Calculated properties

Q: What does ωB97X-D3(BJ) give for gaseous n-C3F7OCF=CF2⁻ (doublet, anion of: perfluoro(propyl vinyl ether))?
A: The shortest C-F bond length is 1.330 Å, the longest C-F bond length is 1.397 Å, the shortest C-C bond length is 1.465 Å, the longest C-C bond length is 1.561 Å, the shortest C-O bond length is 1.328 Å and the longest C-O bond length is 1.461 Å.